Compound, Case, Functional, Remark, Result
a-SiO₂ with an OH site density of 4.1 sites/nm², "MoCl5 adsorbed on a full inhibitor layer of butyl(dimethylamino)dimethylsilane (bound by SiMe2(nBu)(NMe2) + H* → SiC6H15* + C2H7N; 2.1 per nm²), 1.45 nm² surface unit cell", transition-state theory on rev-vdW-DF2//r²SCAN+rVV10, not checked against measurements; one patch of a glass that a learned potential made; the slab has a lower form; with estimated vibrations, molecular desorption activation energy from the local Arrhenius slope at 400 °C 0.46 eV; log10 of the first-order rate constant for molecular desorption in s⁻¹ at 250 °C 12.1; log10 of the first-order rate constant for molecular desorption in s⁻¹ at 400 °C 13.1
non-crystalline Si₃N₄ with 4.3 surface NH₂ and 4.3 surface NH per square nanometer, "MoCl5 adsorbed on a full inhibitor layer of acetylacetone (enol) (bound by Hacac + NH2* → C5H7O2* + NH3; 3.4 per nm²), less one molecule per cell,, 1.16 nm² surface unit cell", transition-state theory on HSE06-D3(BJ)//r²SCAN+rVV10, not checked against measurements; one patch of a glass that a learned potential made; the slab has a lower form; with estimated vibrations, molecular desorption activation energy from the local Arrhenius slope at 400 °C 1.37 eV; log10 of the first-order rate constant for molecular desorption in s⁻¹ at 250 °C 5.9; log10 of the first-order rate constant for molecular desorption in s⁻¹ at 400 °C 8.8; log10 of the first-order rate constant for molecular desorption in s⁻¹ at 550 °C 10.7
clean Ru(0001), "MoO2Cl2 adsorbed on a full inhibitor layer of 3-hexyne (bound by hexyne → C6H9* + ½ H2; 3.2 per nm²), 1.57 nm² surface unit cell", transition-state theory on r²SCAN+rVV10, not checked against measurements; with estimated vibrations, molecular desorption activation energy from the local Arrhenius slope at 400 °C 0.54 eV; log10 of the prefactor of molecular desorption in s⁻¹ at 400 °C 16.4; log10 of the first-order rate constant for molecular desorption in s⁻¹ at 250 °C 11.2; log10 of the first-order rate constant for molecular desorption in s⁻¹ at 400 °C 12.4; log10 of the first-order rate constant for molecular desorption in s⁻¹ at 550 °C 13.1
clean W(110), "SiH3(NSi2H6) adsorbed, 1.13 nm² surface unit cell", transition-state theory on rev-vdW-DF2//r²SCAN+rVV10, this method missed its lab check on desorption, molecular desorption activation energy from the local Arrhenius slope at 250 °C 6.11 eV; log10 of the first-order rate constant for molecular desorption in s⁻¹ at 150 °C -51.3; log10 of the first-order rate constant for molecular desorption in s⁻¹ at 250 °C -37.3; log10 of the first-order rate constant for molecular desorption in s⁻¹ at 350 °C -27.9; log10 of the first-order rate constant for molecular desorption in s⁻¹ at 450 °C -21.1
amorphous Al2O3 with 7.2 OH per nm², "pivalic acid adsorbed, 1.11 nm² cell", transition-state theory on optB88-vdW//r²SCAN+rVV10, not checked against measurements; includes a surface proton's move; one patch of a glass that a learned potential made; the slab has a lower form, molecular desorption activation energy from the local Arrhenius slope at 250 °C 1.51 eV; log10 of the first-order rate constant for molecular desorption in s⁻¹ at 150 °C 0.5; log10 of the first-order rate constant for molecular desorption in s⁻¹ at 250 °C 4.0; log10 of the first-order rate constant for molecular desorption in s⁻¹ at 350 °C 6.3; log10 of the first-order rate constant for molecular desorption in s⁻¹ at 450 °C 8.0
a-HfO₂ with an OH site density of 6.7 sites/nm², "HfCl4 adsorbed on a full inhibitor layer of iodoethane (bound by EtI → C2H5* + I*; 1.7 per nm²), 1.19 nm² surface unit cell", transition-state theory on HSE06-D3(BJ)//r²SCAN+rVV10, not checked against measurements; one patch of a glass that a learned potential made; with estimated vibrations, molecular desorption activation energy from the local Arrhenius slope at 250 °C 1.89 eV; log10 of the first-order rate constant for molecular desorption in s⁻¹ at 150 °C -4.3; log10 of the first-order rate constant for molecular desorption in s⁻¹ at 250 °C 0.0; log10 of the first-order rate constant for molecular desorption in s⁻¹ at 350 °C 2.9